compound  case  theory  remark  average formation energy per adsorbate with respect to F2 gas, 11.2 adsorbates/nm² [eV]
F/Rh(211) adlayer system with atomic F  in-plane cell area 1.07 nm²  RPBE//rev-vdW-DF2  lies above a mixture of thinner and denser layers in rev-vdW-DF2  -2.15